Simulation summary

| crystal | system | theory | remark | initial-state O 1s binding energy relative to the average for oxygen in the defect-free film [eV] | change in the atom's initial-state O 1s binding energy on introducing the defect [eV] |
|---|---|---|---|---|---|
| amorphous In-Ga-Zn oxide (In:Ga:Zn = 1:1:2) | O atom (bonded to 1 Ga and 2 Zn; 2.90 Å from the defect) at an O vacancy holding two H (charge 0; as two H on metals; the missing O was bonded to 1 Ga and 2 Zn; nearest metals Ga at 1.9 Å, Zn at 1.9 Å, Zn at 2.1 Å, Zn at 3.1 Å and Ga at 3.3 Å) | DFT (r2SCAN) | not checked against measurements; a learned potential made the glass; with the core hole its sign may differ | -0.11 | 0.20 |
| amorphous oxide of Ga and Zn in the atomic ratio 5:1 | O atom (bonded to 2 Ga and 1 Zn; 2.85 Å from the defect) at an O vacancy (charge 0; the missing O was bonded to 2 Ga and 1 Zn; nearest metals Ga at 1.4 Å, Ga at 1.6 Å, Zn at 2.3 Å, Ga at 2.8 Å and Ga at 3.2 Å) | DFT (r2SCAN) | not checked against measurements; a learned potential made the glass; with the core hole its sign may differ | 0.26 | 0.20 |